Computed values

ordered CuAlSe<sub>0.5</sub>S<sub>1.5</sub> in C2, No. 5, uniaxial [010] strain of -1%
functional: DFT (PBEsol)
ΔE vs. the undeformed cell: 0.353 meV/atom
uniaxial stress (tension positive): -0.597 GPa